Crystal & Symmetry & System & Method & Remark & Result & experiment \\
\hline
YScSb2 & P-3m1 & - & r2SCAN+SOC & doubtful: it includes the strain energy of another functional's geometry & heat of formation -1.2 eV per atom & - \\
MgHfBi & - & (100) thin film, ~11 Å thick ({110} of the parent tetragonal lattice) & HSE06 & - & vacuum work function 4.0 eV & - \\
Cd3ZnSTe3 & R3m & - & MACE-MPA-0 (machine-learned potential) & - & incompressibility 40 GPa & - \\
AuGaBrI3 & P1 & 2D sheet, 1-layer & TASK & - & calculated lowest direct bandgap 3.166 eV & - \\
Fe3Se4 & R-3 & Cu_Fe defect, 1 in every 12 substituted & r²SCAN & - & N(E) within ~0.4 eV of E_F 0.572 states/eV per atom; spin polarization near the Fermi level -5.41 %; net magnetic moment of the simulation cell (spin only) 29.25 μ_B; highest spin moment of any atom 2.875 μ_B & - \\
stibnite Sb2S3 & Pnma & As substituting for S (3-fold site), 1 in 24 & r2SCAN+D4 & - & calculated widest DOS gap near the Fermi level E_F 1.262 eV; calculated occupied-unoccupied gap 0.000 eV & undoped Sb2S3 (orthorhombic, Pnma): band gap 1.7 eV (300 K) \\
chalcopyrite AgInSe2 & I-42d & Tl substituting for In, 1 in 8 & revTPSS & doubtful: it includes the strain energy of another functional's geometry & substitutional energy 0.9 eV & - \\
MgIn2Ga & I-4m2 & (110) face, t_film = 8.8 Å & r2SCAN+D4 & doubtful: it includes the strain energy of another functional's geometry & specific surface energy 0.7 J/m2 & - \\
YCuAl2 & C2/m & neutral O_i defect, 36-atom host supercell, chemical potentials taken from the elemental phases & MACE-MPA-0 (machine-learned potential) & - & formation energy -4.0 eV & - \\
CdZnSnSe4 & I-4 & Nb substituting for Sn, 1 in 5 & PBEsol & doubtful: the moment doesn't fit the electron count, so bands are partly filled on this k-mesh & net magnetic moment of the simulation cell (spin only) 0.750 μ_B; highest spin moment of any atom 0.394 μ_B & - \\
Hf4GaSnN2 & P-6m2 & Nb_Hf defect (site 2 of 2), 1 in every 16 substituted & PBEsol & - & N(E) within ~0.4 eV of E_F 0.369 states/eV per atom & - \\
MgSn2Sb2 & Cmc2_1 & (100) face, t_film = 9.5 Å & r²SCAN & - & vacuum work function 4.0 eV & - \\
Sr3Pt7Zn2 & C2/m & Ni_Zn defect, 1 in every 6 substituted & PET-OMat-S (machine-learned potential) & - & substitutional energy 0.8 eV & - \\
Sr6ZnIn & C2/m & Y_Sr defect (12-fold site), 1 in every 24 substituted & PBEsol & - & N(E) within ~0.4 eV of E_F 1.022 states/eV per atom & - \\
ThOsSi3 & I4mm & (100) face, t_film = 12.6 Å & PBEsol & - & N(E) within ~0.2 eV of E_F 0.429 states/eV per atom & - \\
Pd2CuSn4 & R-3m & - & HSE06 & - & calculated band gap E_g 0.0 eV & - \\